Simulation summary

crystal & case & functional & remark & result \\
\hline
Pca2₁ Hf0.5Zr0.5O2 with 18.8% Gd on cation sites, compensated by vacancies on 4.69% of O sites & stress-free, one quasi-random Hf13Zr13Gd6O61 cell, single domain, axis 1 the long one and 3 along the polarization as counted from fluorite & DFT (r2SCAN) & not checked against measurements; the polar phase is strongly distorted; a more distorted form of the stress-free polar phase is lower & e33 -0.45 C m⁻²; e31 -0.01 C m⁻²; e32 -0.49 C m⁻²; e15 0.04 C m⁻²; e24 0.58 C m⁻² \\
wurtzite ZnO with 2.08% uncompensated vacancies on the oxygen sublattice & stress-free, Zn48O47 cell, single domain & DFT (LDA) & not checked against measurements & e33 1.25 C m⁻²; e31 -0.65 C m⁻²; e15 -0.50 C m⁻²; clamped-film piezoelectric coefficient e31,f -1.28 C m⁻² \\
magnesium- and hafnium-codoped wurtzite Al0.75Sc0.25N, with 4.17% and 4.17% of cation sites occupied, respectively & stress-free, one quasi-random Al32Sc12Hf2Mg2N48 cell, single domain & DFT (PBEsol) & not checked against measurements & e33 2.55 C m⁻²; e31 -0.75 C m⁻²; e15 -0.28 C m⁻²; clamped-film piezoelectric coefficient e31,f -2.40 C m⁻² \\
zinc- and zirconium-codoped wurtzite Al0.75Sc0.25N, with 8.33% and 8.33% of cation sites occupied, respectively & stress-free, one quasi-random Al28Sc12Zr4Zn4N48 cell, single domain & DFT (LDA) & not checked against measurements & e33 2.99 C m⁻²; e31 -0.80 C m⁻²; e15 -0.30 C m⁻²; clamped-film piezoelectric coefficient e31,f -3.07 C m⁻² \\
Pca2₁ HfO2 with 3.12% Ca on cation sites, compensated by vacancies on 1.56% of O sites & (001) film at -2% biaxial strain, one quasi-random Hf31CaO63 cell, single domain, axis 1 the long one and 3 along the polarization as counted from fluorite & r2SCAN+rVV10 & not checked against measurements & e33 -0.76 C m⁻²; e31 -0.69 C m⁻²; e32 -1.50 C m⁻²; e15 -0.01 C m⁻²; e24 0.71 C m⁻² \\
cation-deficient wurtzite GaN with 6.25% of cation sites vacant to compensate Hf on 18.8% of cation sites & stress-free, one quasi-random Ga36Hf9N48 cell, single domain & r2SCAN+rVV10 & not checked against measurements; functionals disagree widely & e33 1.17 C m⁻² \\
Pca2₁ HfO2 with 12.5% Tm on cation sites, compensated by vacancies on 3.12% of O sites & stress-free, one quasi-random Hf28Tm4O62 cell, single domain, axis 1 the long one and 3 along the polarization as counted from fluorite & r2SCAN+rVV10 & not checked against measurements & e33 -0.68 C m⁻²; e31 -0.04 C m⁻²; e32 -1.05 C m⁻²; e15 0.25 C m⁻²; e24 0.67 C m⁻² \\
w-Al0.67Sc0.33N:B with B at 8.33% of cation sites & (0001) film at -3% biaxial strain, one quasi-random Al28Sc16B4N48 cell, single domain & DFT (r2SCAN) & not checked against measurements & e33 1.49 C m⁻²; e31 -0.69 C m⁻²; e15 -0.47 C m⁻²; clamped-film piezoelectric coefficient e31,f -1.44 C m⁻² \\
w-GaN:Er with Er at 41.7% of cation sites & stress-free, one quasi-random Ga28Er20N48 cell, single domain & hybrid DFT (HSE06) & not checked against measurements & e33 1.86 C m⁻²; e31 -0.58 C m⁻²; e15 -0.29 C m⁻²; clamped-film piezoelectric coefficient e31,f -1.71 C m⁻² \\
wurtzite GaN with 33.3% Sc on the cation sublattice, the Sc atoms occupying only every other basal plane & stress-free, Ga32Sc16N48 cell, single domain & hybrid DFT (HSE06) & not checked against measurements & e33 1.27 C m⁻²; e31 -0.41 C m⁻²; e15 -0.29 C m⁻²; clamped-film piezoelectric coefficient e31,f -0.97 C m⁻² \\
calcium- and silicon-codoped wurtzite GaN, with 8.33% and 8.33% of cation sites occupied, respectively & stress-free, one quasi-random Ga40Ca4Si4N48 cell, single domain & r2SCAN+rVV10 & not checked against measurements & e33 0.80 C m⁻²; e31 -0.40 C m⁻²; e15 -0.35 C m⁻²; clamped-film piezoelectric coefficient e31,f -0.65 C m⁻² \\
calcium- and silicon-codoped wurtzite GaN, with 16.7% and 16.7% of cation sites occupied, respectively & stress-free, one quasi-random Ga32Ca8Si8N48 cell, single domain & DFT (r2SCAN) & not checked against measurements; functionals disagree widely & e33 0.58 C m⁻² \\
HfO2 in the polar orthorhombic Pca2_1 structure doped with Si at 6.25% of cation sites and containing uncompensated O vacancies at 3.12% of O sites & stress-free, one quasi-random Hf30Si2O62 cell, single domain, axis 1 the long one and 3 along the polarization as counted from fluorite & r2SCAN+rVV10 & not checked against measurements & e33 -1.61 C m⁻²; e31 -1.27 C m⁻²; e32 -0.99 C m⁻²; e15 -0.21 C m⁻²; e24 0.93 C m⁻² \\
wurtzite Zn0.67Mg0.33O with uncompensated vacancies on 6.25% of the O sites & stress-free, one quasi-random Zn32Mg16O45 cell, single domain & r2SCAN+rVV10 & not checked against measurements & e33 1.37 C m⁻²; e31 -0.55 C m⁻²; e15 -0.38 C m⁻²; clamped-film piezoelectric coefficient e31,f -1.29 C m⁻² \\
Pca2₁ HfO2 with 18.8% Lu on cation sites, compensated by vacancies on 4.69% of O sites & stress-free, one quasi-random Hf26Lu6O61 cell, single domain, axis 1 the long one and 3 along the polarization as counted from fluorite & r2SCAN+rVV10 & not checked against measurements; the polar phase is strongly distorted; a more distorted form of the stress-free polar phase is lower & e33 0.32 C m⁻²; e31 1.17 C m⁻²; e32 -0.07 C m⁻²; e15 0.42 C m⁻²; e24 0.92 C m⁻² \\
Pca2₁ HfO2 with 3.12% Ba on cation sites, compensated by vacancies on 1.56% of O sites & (111) film at +3% biaxial strain, one quasi-random Hf31BaO63 cell, single domain, axis 1 the long one and 3 along the polarization as counted from fluorite & DFT (r2SCAN) & not checked against measurements; functionals disagree widely & e33 -3.15 C m⁻² \\